crystal; system; method; remark; reaction energy relative to the separated reactants [eV]
bare α-quartz SiO2(0001), closed by siloxane bridges; reaction SiMe3(NMe2) → SiMe3* + NMe2* (dissociative adsorption), periodic surface cell, 1.44 nm²; r²SCAN+rVV10; "not checked against measurements; may be largely strain"; 2.91